Within DD-PBE0 on HSE06 geometries, the Ag interstitial (Ag<sub>i</sub>) in alpha-quartz silica (charge +2, spin 1/2, about C2 symmetry, nucleus: Ag with 6 O at 2.06 to 2.50 Å, part of the defect and with the most spin) is found to have a Voronoi spin population of the atom of 0.622 electrons. Within r2SCAN meta-GGA, an In atom (bonded to 6 O; 2.43 Å from the defect) at interstitial H (charge -1; as a hydroxyl; nearest metals In at 2.3 Å, In at 2.4 Å, In at 2.4 Å, In at 2.8 Å and In at 2.9 Å) in amorphous In-Ga-Zn oxide (In:Ga:Zn = 3:1:2) (remark: not checked against measurements; a learned potential made the glass; it may ionize in a larger cell; metals trap two of the electrons, and in HSE06 such forms are almost never as stable as charge +1; without the cell's charged background, about 0.2 eV higher per unit of positive charge; with the core hole its sign may differ) is found to have an initial-state chemical shift of the In 1s binding energy from its mean in the defect-free film of -0.42 eV and an initial-state chemical shift of the In 1s XPS binding energy from the same atom's defect-free value of 0.13 eV. Within PBE0-D3(BJ)//ωB97X-D3(BJ), the reaction GeHFCl(g) + e⁻ → GeHF⁺(g) + Cl(g) + 2e⁻ (remark: not checked against measurements) is found to have a thermodynamic threshold (T = 0 K) of 12.34 eV. CH<sub>2</sub>CH* → CH<sub>2</sub>* + CH* on hex. MoSi<sub>2</sub>(10-11) (Si-term.) was studied in harmonic transition-state theory on r²SCAN+rVV10//rev-vdW-DF2 (remark: the same calculation in rev-vdW-DF2 missed its lab check on barriers), where its log10 k<sub>f</sub>(200 °C) in s⁻¹ equals 2.5, its log10 k<sub>f</sub>(300 °C) in s⁻¹ equals 4.3, its log10 k<sub>f</sub>(400 °C) in s⁻¹ equals 5.6 and its 300 °C reverse rate constant per site at unit coverages, log10(k/s⁻¹) equals 1.3. Within HSE06-D3(BJ)//r²SCAN+rVV10, the reaction O-H* + Hf(NEtMe)4 → O-Hf(NEtMe)3* + HNEtMe (Hf(NEtMe)4 = tetrakis(ethylmethylamido)hafnium) at a full inhibitor layer of trimethoxy(propyl)silane (bound by Si(nPr)(OMe)3 + H* → SiC5H13O2* + CH4O; 2.5 per nm²) on a-HfO<sub>2</sub> slab with 6.7 surface OH per nm² (1.19 nm² supercell) (remark: not checked against measurements; from a constrained structure, not a true saddle; one patch of a glass that a learned potential made) is found to have an E<sub>TS</sub> − E(separated reactants) of 3.31 eV, an energy barrier with respect to the adsorbed state of 4.10 eV and a transition-state destabilization by the inhibitor (positive if raised), inhibited minus uninhibited surface at their respective best sites of 5.50 eV. Within RPBE//rev-vdW-DF2, CHCHCHCHCCH adsorbed on Al-terminated θ-CuAl2(001) (remark: the same calculation in rev-vdW-DF2 missed its lab check) is found to have a formation energy relative to CH<sub>4</sub>(g) and H<sub>2</sub>(g) of 7.83 eV. the loss of one H atom from adsorbed CH<sub>3</sub>NCH<sub>2</sub> to the Ir(111) surface, leaving CH<sub>2</sub>NCH<sub>2</sub>* and H* was studied in harmonic transition-state theory on r²SCAN+rVV10//rev-vdW-DF2 (remark: the same calculation in rev-vdW-DF2 missed its lab check on barriers), where its log10 k<sub>f</sub>(200 °C) in s⁻¹ equals 5.1, its log10 k<sub>f</sub>(300 °C) in s⁻¹ equals 6.5, its log10 k<sub>f</sub>(400 °C) in s⁻¹ equals 7.5, its 300 °C reverse rate constant per site at unit coverages, log10(k/s⁻¹) equals 5.8 and its base-10 logarithm of the reactive sticking coefficient at 300 °C equals 0.0. Within r²SCAN + harmonic transition-state theory, an O vacancy near the interface of Si4O5N2 on Si(001) (1.9 Å into the amorphous Si4O5N2 from interface 1, total charge +1, reaction: Si-H-Si → Si-Si + H on a nearby anion) (remark: one path at one site in one model; only H's modes are counted; no tunnelling; not checked against measurements) is found to have a forward H/D kinetic isotope effect at 125 °C of 1.8, a forward H/D kinetic isotope effect at 400 °C of 1.5, a deuterium kinetic isotope effect (k<sub>H</sub>/k<sub>D</sub>) for the backward reaction at 125 °C of 4.0 and a deuterium kinetic isotope effect (k<sub>H</sub>/k<sub>D</sub>) for the backward reaction at 400 °C of 2.4.